baddeleyite-type hafnium oxide, Al incorporated on the Hf sublattice adjacent to a Cu interstitial, charge -1, spin 1/2, about C1 symmetry, nucleus: Cu with 2 O at 1.92 to 1.95 Å, 1 Al at 2.53 Å and 3 Hf at 2.60 to 2.84 Å, part of the defect and with the most spin / PBEsol on HSE06 geometries (remark: transition-metal guests' couplings missed their lab check; this charge is never the stable one) / Fermi contact contribution to the ⁶³Cu hyperfine coupling 1743 MHz / ⁶³Cu anisotropic hyperfine constant b (A∥ = a + 2b) 45.9 MHz